DFT results

compound; space group; case; theory; energy at which optical absorption first reaches 10 per micrometre [eV]; optical reflectivity at a wavelength of 589 nm [%]; real part of the complex refractive index at 589 nm; absorption index k at 589 nm; real part of the complex refractive index at 193 nm; absorption index k at 193 nm
Ga₂F₃; C2/m; -; GW (G0W0 from r²SCAN); 4.849; 9.832; 1.914; 0.000; 2.211; 1.695
Fr₃RbBrCl₃; Amm2; -; DD-r²SCANH; 8.076; 4.368; 1.528; 0.000; 1.680; 0.000
wolframite InNbO₄; -; ε_[010] = +0.5%, uniaxial; hybrid DFT (HSE06); 5.210; 13.48; 2.160; 0.000; 2.578; 1.456
Pb₃Be₃S₂Se₄; Cm; uniaxially strained by +1.5% along [010], zero transverse strain; DFT-PBEsol; 1.866; 33.05; 3.584; 0.632; 1.617; 2.063